DFT results

Formula, Symmetry, Theory, ΔH_mix relative to Li3TaNb2Co3Al3 (Cc) and Li3Nb2VCo3Al3 (Cc) [meV atom⁻¹]
Li6TaNb4VCo6Al6, P1, CAM-B3LYP, 1.898